crystal & case & functional & remark & Fermi-referenced Mo 3d5/2 XPS binding energy calibrated to a single measured peak [eV] & Mo 3d5/2 CLS relative to the substrate component [eV] \\
\hline
pristine molybdenum (110) substrate & surface Mo atom (bonded to 10 Mo, and to 3 C of the adsorbate; 0.2 Å above the adsorbate-free surface's top heavy atom) beside the adsorbed product of the step Pt(MeCp)Me3 → Pt(MeCp)Me2* + Me*, coverage 0.89 × 10¹⁴ cm⁻² & RPBE ΔSCF on r2SCAN+rVV10 geometries & its lab check passed, but had no case like this; the product may have lower forms & 227.85 & -0.05 \\